Calculated properties

When a-Sb28Ge24Te26S22 is calculated with r2SCAN with HSE06's shift (remark: a learned potential made the glass; this method failed a lab check: Tauc gap, between like materials), the computed optical band gap (Tauc) is 0.633 eV.